Computed values

GGA-PBEsol run on Fe6Pt4NiPd [I4/mmm] finished: energy of mixing ΔE_mix (reference states: Fe3Pt2Pd and Fe3Pt2Ni, both in space group P4/mmm) = 4.450 meV per atom, ν_VRH = 0.296, polycrystalline P-wave velocity = 5.173 km s⁻¹, S-wave velocity of the polycrystalline material = 2.785 km s⁻¹, Debye temperature Θ_D from the average sound velocity = 393.7 K